Simulation summary

At the PBEsol level, a single Ru adatom on Cu(111) with Ag in a quarter of its top layer (remark: the same calculation in r2SCAN+rVV10 missed its lab check on metal adatoms; the added element's arrangement is assumed) shows an adatom adsorption energy E_ads (gas-phase atom as zero, negative if bound) of -4.130 eV.